With scalar-relativistic ωB97M-V, we obtain for the isolated neutral Cl–W diatomic system (lowest electronic state found, head-on collision, by centre-of-mass energy) (remark: not checked against measurements) a minimum internuclear distance at a collision energy of 300 eV of 0.825 angstrom, a minimum internuclear distance at a collision energy of 1000 eV of 0.589 angstrom and a minimum internuclear distance at a collision energy of 3000 eV of 0.4173 angstrom.

With scalar-relativistic r2SCAN, we obtain for the isolated neutral Re–Hg diatomic system (lowest electronic state found, head-on collision, by centre-of-mass energy) (remark: not checked against measurements) a minimum internuclear distance at a collision energy of 300 eV of 1.023 angstrom, a minimum internuclear distance at a collision energy of 1000 eV of 0.781 angstrom and a minimum internuclear distance at a collision energy of 3000 eV of 0.590 angstrom.

With scalar-relativistic ωB97M-V, we obtain for an isolated pair of neutral Sc and Ta atoms (lowest electronic state found, head-on collision, by centre-of-mass energy) (remark: not checked against measurements) a minimum internuclear distance at a collision energy of 300 eV of 0.839 angstrom, a minimum internuclear distance at a collision energy of 1000 eV of 0.613 angstrom and a minimum internuclear distance at a collision energy of 3000 eV of 0.438 angstrom.

With scalar-relativistic ωB97M-V, we obtain for an isolated pair of neutral Sc and Hf atoms (lowest electronic state found, head-on collision, by centre-of-mass energy) (remark: not checked against measurements) a minimum internuclear distance at a collision energy of 300 eV of 0.837 angstrom, a minimum internuclear distance at a collision energy of 1000 eV of 0.610 angstrom and a minimum internuclear distance at a collision energy of 3000 eV of 0.4361 angstrom.

With scalar-relativistic LDA, we obtain for an isolated pair of neutral H and Os atoms (lowest electronic state found, head-on collision, by centre-of-mass energy) (remark: not checked against measurements; lacks spin-orbit coupling, which matters here) a minimum internuclear distance at a collision energy of 1 eV of 1.113 angstrom, a minimum internuclear distance at a collision energy of 3 eV of 1.053 angstrom, a minimum internuclear distance at a collision energy of 10 eV of 0.923 angstrom, a minimum internuclear distance at a collision energy of 30 eV of 0.750 angstrom and a minimum internuclear distance at a collision energy of 100 eV of 0.544 angstrom.

With scalar-relativistic CCSD(T), we obtain for the isolated neutral He–Zr diatomic system (lowest electronic state found, head-on collision, by centre-of-mass energy) (remark: not checked against measurements) a minimum internuclear distance at a collision energy of 1000 eV of 0.2559 angstrom and a minimum internuclear distance at a collision energy of 3000 eV of 0.1446 angstrom.

Calculations on the isolated neutral I–Bi diatomic system (lowest electronic state found, head-on collision, by centre-of-mass energy) with scalar-relativistic PBE0 (remark: not checked against measurements) yield a minimum internuclear distance at a collision energy of 300 eV of 1.062 angstrom, a minimum internuclear distance at a collision energy of 1000 eV of 0.794 angstrom and a minimum internuclear distance at a collision energy of 3000 eV of 0.581 angstrom.

With scalar-relativistic LDA, we obtain for the isolated neutral He–I diatomic system (lowest electronic state found, head-on collision, by centre-of-mass energy) (remark: not checked against measurements) a minimum internuclear distance at a collision energy of 1 eV of 1.873 angstrom, a minimum internuclear distance at a collision energy of 3 eV of 1.581 angstrom, a minimum internuclear distance at a collision energy of 10 eV of 1.245 angstrom, a minimum internuclear distance at a collision energy of 30 eV of 0.962 angstrom, a minimum internuclear distance at a collision energy of 100 eV of 0.696 angstrom and a minimum internuclear distance at a collision energy of 300 eV of 0.4736 angstrom.

With scalar-relativistic MP2, we obtain for the isolated neutral V–Ir diatomic system (lowest electronic state found, head-on collision, by centre-of-mass energy) (remark: not checked against measurements; lacks spin-orbit coupling, which matters here; far from CCSD(T), as second order isn't enough) a minimum internuclear distance at a collision energy of 1 eV of 1.488 angstrom, a minimum internuclear distance at a collision energy of 3 eV of 1.457 angstrom, a minimum internuclear distance at a collision energy of 10 eV of 1.379 angstrom and a minimum internuclear distance at a collision energy of 30 eV of 1.248 angstrom.

Calculations on the isolated neutral Tc–Te diatomic system (lowest electronic state found, head-on collision, by centre-of-mass energy) with scalar-relativistic CCSD(T) (remark: not checked against measurements) yield a minimum internuclear distance at a collision energy of 1000 eV of 0.710 angstrom and a minimum internuclear distance at a collision energy of 3000 eV of 0.510 angstrom.

With scalar-relativistic r2SCAN, we obtain for the isolated neutral Zr–Sb diatomic system (lowest electronic state found, head-on collision, by centre-of-mass energy) (remark: not checked against measurements; r2SCAN's free Zr atom has a configuration that isn't the lowest in CCSD(T)) a minimum internuclear distance at a collision energy of 1 eV of 2.054 angstrom, a minimum internuclear distance at a collision energy of 3 eV of 1.966 angstrom, a minimum internuclear distance at a collision energy of 10 eV of 1.778 angstrom, a minimum internuclear distance at a collision energy of 30 eV of 1.532 angstrom and a minimum internuclear distance at a collision energy of 100 eV of 1.226 angstrom.

Calculations on an isolated pair of neutral Cl and Au atoms (lowest electronic state found, head-on collision, by centre-of-mass energy) with scalar-relativistic PBE0 (remark: not checked against measurements) yield a minimum internuclear distance at a collision energy of 1000 eV of 0.609 angstrom and a minimum internuclear distance at a collision energy of 3000 eV of 0.4279 angstrom.

With scalar-relativistic MP2, we obtain for the isolated neutral B–Ba diatomic system (lowest electronic state found, head-on collision, by centre-of-mass energy) (remark: not checked against measurements) a minimum internuclear distance at a collision energy of 1 eV of 1.907 angstrom, a minimum internuclear distance at a collision energy of 3 eV of 1.717 angstrom, a minimum internuclear distance at a collision energy of 10 eV of 1.446 angstrom, a minimum internuclear distance at a collision energy of 30 eV of 1.184 angstrom, a minimum internuclear distance at a collision energy of 100 eV of 0.890 angstrom and a minimum internuclear distance at a collision energy of 300 eV of 0.636 angstrom.

With scalar-relativistic Hartree-Fock, we obtain for an isolated pair of neutral Y and Cs atoms (lowest electronic state found, head-on collision, by centre-of-mass energy) (remark: not checked against measurements) a minimum internuclear distance at a collision energy of 1 eV of 2.880 angstrom, a minimum internuclear distance at a collision energy of 3 eV of 2.476 angstrom, a minimum internuclear distance at a collision energy of 10 eV of 2.052 angstrom, a minimum internuclear distance at a collision energy of 30 eV of 1.683 angstrom, a minimum internuclear distance at a collision energy of 100 eV of 1.305 angstrom and a minimum internuclear distance at a collision energy of 300 eV of 0.988 angstrom.

With scalar-relativistic Hartree-Fock, we obtain for the isolated neutral Rh–Os diatomic system (lowest electronic state found, head-on collision, by centre-of-mass energy) (remark: not checked against measurements; lacks spin-orbit coupling, which matters here) a minimum internuclear distance at a collision energy of 3 eV of 1.976 angstrom, a minimum internuclear distance at a collision energy of 10 eV of 1.688 angstrom, a minimum internuclear distance at a collision energy of 30 eV of 1.425 angstrom and a minimum internuclear distance at a collision energy of 100 eV of 1.178 angstrom.

Calculations on the isolated neutral As–Sn diatomic system (lowest electronic state found, head-on collision, by centre-of-mass energy) with scalar-relativistic LDA (remark: not checked against measurements) yield a minimum internuclear distance at a collision energy of 1000 eV of 0.654 angstrom and a minimum internuclear distance at a collision energy of 3000 eV of 0.4656 angstrom.